Calculations on C21H16O3 (P21) with r2SCAN+rVV10 yield an atomic volume of 8.8 A^3/atom.

Calculations on La3MgN (Cmmm) with r2SCAN+rVV10 yield an average Bader charge of La of 0.89 e, an average Bader charge of Mg of -0.84 e and an average Bader charge of N of -1.84 e.